First-principles data

## tetragonal La2VIr4Si3 (#115), neutral interstitial Ir, 30-atom cell, from the pure elements
PBEsol results
defect formation enthalpy ΔHf: 2.74 eV

## Zn3Al (P4/mmm), (110) surface, 7.8 Å film
LDA results
remark: doubtful: it includes the strain energy of another functional's geometry
γ_surf: 1.17 J/m^2